crystal	space group	case	functional	volume [Å^3/atom]
Ga<sub>3</sub>SbAs<sub>2</sub>	P3m1	-	PBEsol+D3(BJ)	24.4
Ni<sub>4</sub>SiGe<sub>3</sub>	Pm	+1% biaxial strain in the (100) plane	PET-OMat-S (machine-learned potential)	13.4
InGaNAs	R3m	-1.5% uniaxial strain along [11-20]	DFT-PBEsol	18.6
SiGe	Cm	+3% uniaxial strain along [100]	PET-OMat-S (machine-learned potential)	24.1